First-principles data

| Compound | Symmetry | System | Method | Remark | Highest zone-center phonon frequency [cm-1] |
|---|---|---|---|---|---|
| Au3Cu | Pm-3m | +0.5% biaxial strain in the (001) plane | PET-OMat-S (machine-learned potential) | without LO-TO splitting | 152 |